- MgLa3Al2 (P-3m1), Zr_La defect (next to 4 Al and 4 Mg), substituted fraction x = 1/18: r²SCAN a-axis lattice constant 5.423 Å, unit cell dimension c 13.27 Å, doped-site bond distance d_avg, averaged over the 8 nearest neighbours 3.025 Å, lattice volume change on a per-atom basis -2.279 %
- HfTaNb (P3m1), (11-20)-oriented surface, film thickness 9.4 Å: PET-OMAD-S (machine-learned potential) γ_surf 1.97 J m⁻²
- Fe3Ni20B6 (Fm-3m), neutral Ni vacancy (3-fold site), 29-atom cell, from the pure elements: SevenNet-0 (machine-learned potential) ΔEf 1.05 eV
- ordered ZnSe0.5S0.5 (R3m): HSE V/N 21.5 Å3/atom